formula & symmetry & case & theory & remark & binding energy (positive if they attract) (N_O(+3) + Sc_Hf(-1) → N_O–Sc_Hf(+2)) [eV] \\
\hline
monoclinic hafnia & P2$_1$/c, #14 & N–Sc complex ($\mathrm{N_{O}}$–$\mathrm{Sc_{Hf}}$) & DFT-HSE06 & the host may rearrange around N_O(+3) & 1.28 \\